Computed values

With DFT (LDA), we obtain for monoclinic MgCd₂ZnTe₄ in Cm (+1% uniaxial strain along [001]) a hole mass (harmonic mean over directions) of 0.183 m_e.
With PET-MAD-S 1.6 (machine-learned potential), we obtain for MgHg2PAs in P3m1 a volume of 22.0 Å³/atom.